DFT results

| compound | case | theory | remark | O K-edge onset energy (σ = 0.25 Mb) [eV] | E_centroid (O K-edge XAS, 528–548 eV) [eV] | E_peak (O K-edge XAS, peak 1 of 2) [eV] | E_peak (O K-edge XAS, 2nd of 2 peaks) [eV] |
|---|---|---|---|---|---|---|---|
| melt-quenched amorphous InGaZnO₄ (quench rate 270 K/ps) | O atom (neighbours Ga at 1.84 Å (which has 4 O), In at 2.10 Å (5 O), In at 2.13 Å (6 O)), defect-free, melt-quenched sample 8, broadened by 1 eV, energy scale aligned to the experimental peak of ZnO | LAK with a full core hole on r2SCAN geometries | such values missed their lab check; a learned potential made the glass | 531.67 | 538.49 | 533.4 | 540.1 |